Simulation summary

DFT (r2SCAN) run on TiCr6Mn2 (space group C2/m) finished: principal component of the electric field gradient at the titanium site = -1.34 ×10²¹ V/m², η of the EFG at Ti = 0.63, Ti quadrupolar coupling constant C_Q (absolute value) = 7.98 MHz, Ti NQR frequency ν_NQR (highest line) = 1.64 MHz, principal component of the electric field gradient at the manganese site = -0.98 ×10²¹ V/m², η of the EFG at Mn = 0.82
r²SCAN+U run on Bi2FeGaO6 (space group P21/c) finished: principal component of the electric field gradient at the gallium site = 0.40 ×10²¹ V/m², η of the EFG at Ga = 0.91, Ga quadrupolar coupling constant C_Q (absolute value) = 1.66 MHz, Ga NQR frequency ν_NQR (highest line) = 0.937 MHz